Q: What does rev-vdW-DF2//r2SCAN+rVV10 give for the etch step (*Ge)2(*SiF)GeF + F(g) → (*Ge)(*SiF)GeF2 + *Ge• (F• breaking the Ge-Ge back bond) on Si₀.₅Ge₀.₅(100) 2×1 with a single F bonded to each dimer atom (1.22 nm² cell) (remark: not checked against measurements; its electronic state is in doubt; one random arrangement of the alloy)?
A: The ΔE from the separated reactants to the product is -3.36 eV.

Q: What does DFT-r2SCAN give for an In atom (bonded to 5 O; to 6 O without the defect; 2.10 Å from the defect) at an O vacancy holding one H (charge -1; as H on metal; the missing O was bonded to 3 In and 1 Zn; nearest metals In at 1.7 Å, In at 2.1 Å, In at 2.5 Å, In at 2.7 Å and Zn at 3.7 Å) in amorphous mixed oxide of indium, gallium and zinc in the atomic proportions 3:1:2 (remark: such values missed their lab check, which had only other elements; a learned potential made the glass; it may ionize in a larger cell; metals trap two of the electrons, and in HSE06 such forms are almost never as stable as charge +1; the sign means little, as η is near 1)?
A: The C_Q(¹¹⁵In) is 205 MHz and the EFG tensor asymmetry is 0.90.

Q: What does r2SCAN+rVV10 give for the etch step (*Si)2(*SiH)GeF + HF(g) → (*Si)2GeF2 + *SiH2 (HF breaking the Ge-Si dimer bond; Ge in place of the reacting Si atom) on Si(100)-(2×1):H with one H on each dimer atom (1.18 nm² cell)?
A: The Ge-F separation at the saddle point (bond formed in the reaction) is 2.14 Å, the Si-H separation at the saddle point (bond formed in the reaction) is 2.04 Å, the interatomic F-H distance in the activated complex (bond cleaved by the reaction) is 1.02 Å, the interatomic Ge-Si distance in the activated complex (bond cleaved by the reaction) is 3.13 Å and the lower-bound estimate of the imaginary harmonic frequency at the transition state is 247 1/cm.

Task: estimate the a collision-limit estimate on ωB97M-V//PBE0-D3(BJ) result for the gas-phase reaction Si(NMe2)(OMe)3 → Si(NMe2)(OMe)2 + OMe (remark: not checked against measurements).
Answer: upper bound on log10(k∞/s⁻¹) at 200 °C -37.2, upper bound on log10(k∞/s⁻¹) at 300 °C -27.3 and upper bound on log10(k∞/s⁻¹) at 400 °C -20.4

Q: What does RPBE//rev-vdW-DF2 give for the reaction Ru(EtCp)* + O* → Ru* + cyclo[C(CH2CH3)CHCH(O)CHCH]* on Ru(10-11) (remark: the path may rise further; only an estimate, as no saddle converged)?
A: The activation barrier from reactants adsorbed at infinite separation is 2.46 eV.

Q: What does r2SCAN-D4/SMD//B3LYP-D4 give for Ge–Si bond cleavage in Ge(SiH₃)(OH)₂-SiH₃ (a cluster model of SiGe) by HF₂⁻ in aqueous solution (4 further explicit waters, etchant at 1 mol/L, direct path with no adduct) (remark: this method missed its lab check)?
A: The ΔG_RC relative to isolated reactants (T = 25 °C) is 3.0 kJ mol⁻¹, the free energy of activation for step 1 (Ge-Si bond rupture with Ge-F bond formation) relative to the separate reactants at 25 °C is 126.1 kJ mol⁻¹, the ΔG of the intermediate vs. separated reactants (bond broken, new group bound to the center, 25 °C) is 114.5 kJ mol⁻¹, the ΔG(separated reactants → TS2) at 25 °C with 2 H transfers in TS2 is 111.2 kJ mol⁻¹ and the free energy of the product complex with respect to the isolated reactants at 25 °C is -22.1 kJ mol⁻¹.

Q: What does LAK on r2SCAN geometries give for an O atom (bonded to 2 In and 1 Ga at 1.81 to 2.14 Å) in amorphous In-Ga-Zn oxide (In:Ga:Zn = 2:2:1) (defect-free, quenched sample 8) (remark: such values missed their lab check; a learned potential made the glass; the sign means little, as η is near 1)?
A: The nuclear quadrupole coupling constant C_Q of ¹⁷O is 3.83 MHz.

Q: What does PBEsol on r2SCAN+rVV10 geometries give for a short-circuited Mo(110)/Hf₀.₅Zr₀.₅O₂(001)/Mo(110) capacitor with a polar Pca2_1 film (8 cation planes thick, ordered alloy, bcc Mo strained to fit the film, abrupt single-domain model, polarization counted from cubic fluorite, with 1/2 F added for each outermost cation at its top interface, at the bottom electrode) (remark: the same calculation in r2SCAN+rVV10 missed its lab check; includes any change in the interface's bonding)?
A: The Φ_n(P away from electrode) − Φ_n(P toward electrode) is 0.12 eV.

Q: What does DFT-HSE06 give for wurtzite Zn0.67Mg0.33O with Al on 8.33% of the cation sites and compensating vacancies on 4.17% of the cation sites (stress-free, one quasi-random Zn26Mg16Al4O48 cell, single domain) (remark: not checked against measurements)?
A: The piezoelectric coefficient e33 is 1.52 C m⁻², the piezoelectric coefficient e31 is -0.56 C m⁻², the piezoelectric coefficient e15 is -0.41 C m⁻² and the effective thin-film piezoelectric coefficient e31,f is -1.44 C m⁻².

Task: estimate the DFT (LDA) result for tetragonal (P42/nmc) ZrO2 with Ca on 3.12% of the cation sites and compensating vacancies on 1.56% of the O sites (clamped to the polar phase's (111) plane at +2% biaxial strain, in its own lowest orientation, one quasi-random Zr31CaO63 cell) (remark: not checked against measurements; the tetragonal cell is distorted, and is tetragonal only on average).
Answer: shortest pseudocubic lattice parameter 5.079 Å, pseudocubic lattice parameter b_pc, with a_pc ≤ b_pc ≤ c_pc 5.079 Å and largest pseudocubic lattice parameter 5.168 Å

Q: What does HSE06 on r2SCAN geometries give for an O atom (bonded to 4 In; 2.82 Å from the defect) at an O vacancy holding two H (charge 0; as two H on metals; the missing O was bonded to 4 In; nearest metals In at 2.0 Å, In at 2.2 Å, In at 2.3 Å, In at 2.6 Å and In at 3.7 Å) in amorphous form of In₂O₃ (remark: such values missed their lab check; a learned potential made the glass)?
A: The nuclear quadrupole coupling constant C_Q of ¹⁷O is 2.04 MHz.

Q: What does RPBE//r2SCAN+rVV10 give for the reaction MoCp2H2 → MoC10H10* + H* + H* (in which further bonds part too; MoCp2H2 = bis(cyclopentadienyl)dihydridomolybdenum) on bare W(110) slab (1.13 nm² cell) (remark: not checked against measurements; other bonds change too; the path is probably at a poor site)?
A: The ΔE_r for forming the adsorbed products from the non-interacting reactants is -1.79 eV.

Q: What does r2SCAN-D4/SMD//B3LYP-D4 with no outer waters give for the aqueous conversion of [Bi(C4H4O6)(H2O)5]⁺ (distorted pentagonal bipyramidal, singlet, ligand bound by 1 alcohol O and 1 carboxyl O, protonated at alcohol O and carboxyl O) to [Bi(C4H4O6)(H2O)4]⁺ (octahedral, singlet, ligand bound by 1 alcohol O and 1 carboxyl O, protonated at alcohol O and carboxyl O) (balanced by liquid water; ligand, in any protonation state: L-tartrate) (remark: not checked against measurements)?
A: The standard-state Gibbs free energy change (25 °C) is 2.2 kJ mol⁻¹.

Q: What does DFT-r2SCAN give for an In atom (bonded to 5 O; 3.87 Å from the defect) at an O vacancy (charge 0; the missing O was bonded to 3 Ga; nearest metals Ga at 1.5 Å, Ga at 1.7 Å, Ga at 2.3 Å, Ga at 3.1 Å and Zn at 3.1 Å) in amorphous mixed oxide of indium, gallium and zinc in the atomic proportions 1:4:1 (remark: such values missed their lab check, which had only other elements; a learned potential made the glass)?
A: The C_Q(¹¹⁵In) is -96 MHz and the EFG tensor asymmetry is 0.38.

Task: estimate the LAK + Boltzmann transport with a constant mean free path result for PdHf₂ (I4/mmm) (r2SCAN structure) (remark: not checked against measurements).
Answer: orbital contribution to the transverse MR ratio (3-axis avg., B·λ = 100 T·nm) 0.59 %, orbital contribution to the transverse MR ratio (3-axis avg., B·λ = 1000 T·nm) 21 %, longitudinal orbital MR ratio [ρ(B) − ρ(0)]/ρ(0) at Bℓ = 100 T nm, three-axis mean 0.28 % and longitudinal orbital MR ratio [ρ(B) − ρ(0)]/ρ(0) at Bℓ = 1000 T nm, three-axis mean 11 %

Task: estimate the RPBE//r2SCAN+rVV10 result for the reaction RuCp2 → C10H9Ru* + H* (by C-H scission, on the surface's metal atoms; RuCp2 = bis(cyclopentadienyl)ruthenium) on pristine TiN(100) (1.16 nm² cell) (remark: r2SCAN+rVV10 missed its lab check on barriers).
Answer: ΔE‡ (from the adsorbed state) 1.83 eV and apparent activation energy relative to the separated reactants 2.16 eV

Task: estimate the rev-vdW-DF2 on r2SCAN+rVV10 geometries result for the reaction Si-O + H2O → Si-OH + H-O of one molecule with one Si-O bond in BPSG (Si₂₈B₆P₄O₇₅ model, Si:B:P = 14:3:2) (at one 1.65 Å bond picked for a low product, with the attacked Si bonded to 4 O, and the leaving O to 1 P and 1 Si at an angle of 137° to the bond) (remark: the same calculation in r2SCAN+rVV10 missed its lab check on reaction energies; the glass is a bond-switching model).
Answer: E(product) − E(empty glass) − E(free molecule) -0.47 eV

Task: estimate the r2SCAN+rVV10//rev-vdW-DF2 result for the reaction MoO2Cl* → MoOCl* + O* on Mo/N-terminated β-Mo2N(001) (remark: this method puts whole depositions too far uphill).
Answer: ΔE_r (each adsorbed species calculated separately) 0.26 eV

Task: estimate the LC-ωPBE-D3(BJ)/SMD//B3LYP-D4 result for aqueous-phase NH₃ attack on a GeH(GeH₃)₂–H cluster representing germanium with cleavage of the Ge–H bond (3 further explicit waters, etchant at 1 mol/L, direct path with no adduct) (remark: this method missed its lab check).
Answer: ΔG_RC relative to isolated reactants (T = 25 °C) 25.2 kJ mol⁻¹, ΔG of the intermediate vs. separated reactants (bond broken, new group bound to the center, 25 °C) 164.6 kJ mol⁻¹, ΔG(separated reactants → TS2) at 25 °C with 2 H transfers in TS2 172.6 kJ mol⁻¹ and free energy of the product complex with respect to the isolated reactants at 25 °C 50.4 kJ mol⁻¹

Q: What does PBE0-D3(BJ)//ωB97X-D3(BJ) give for the gas-phase dissociative ionization e⁻ + Mo(CO)4(SMe2) → Mo(CO)3(SMe2)⁺ + CO + 2 e⁻ (remark: not checked against measurements)?
A: The thermodynamic threshold (T = 0 K) is 8.92 eV.

Task: estimate the PBE0-D3(BJ)//ωB97X-D3(BJ) result for the F-loss channel forming SnF₂I⁻ in DEA to gaseous SnF₃I (remark: not checked against measurements).
Answer: thermodynamic threshold (T = 0 K) 0.44 eV

Q: What does transition-state theory on rev-vdW-DF2//r2SCAN+rVV10 give for the reaction MoCl5 → MoCl5* (between the inhibitors) at a full inhibitor layer of butanal (bound by butanal → C4H7O* + ½ H2; 5.9 per nm²), less one molecule per cell, on bare Mo(110) slab (1.54 nm² cell, gas at 10 Pa) (remark: not checked against measurements; each molecule is taken to wait as the bound ion; from a constrained structure, not a true saddle; the adsorbed precursor is ionized, so this holds only at about one per cell; the inhibitors move aside, over an unknown barrier; the top may be a constrained point on the way into the layer; with estimated vibrations)?
A: The lg(k/s⁻¹) for the reaction starting from the adsorbed state, 400 °C is 8.7.

Q: What does HSE06 ΔSCF on r2SCAN+rVV10 geometries give for a C atom (in C12H34N4Zr; bonded to 3 H and N; C-N 1.45 Å) of reacted Zr(NEtMe)4 (turned into C12H34N4Zr (with H2 from the slab, on O)) on low-cristobalite SiO₂ (101) facet terminated by single silanols at 4.9/nm² (coverage 0.61 per nm²) (remark: not checked against measurements; other products may be lower)?
A: The C 1s core-electron binding energy shift ΔCEBE relative to C with 3 H and N as bonded neighbours in Zr(NEtMe)4 vapour is 1.22 eV.

Task: estimate the TASK on r2SCAN geometries result for GaN (space group P6_3mc) doped with 6.1×10²⁰ cm⁻³ of O replacing 1.39% of the N atoms (periodic array of neutral dopants, at the undoped r2SCAN lattice, no spin-orbit coupling) (remark: the same calculation in HSE06 missed its lab check).
Answer: m*_opt ∥ c (undoped host, rigid bands, same n) 0.333 m_e and conductivity effective mass perpendicular to c (pristine host, rigid-band model, same electron density) 0.379 m_e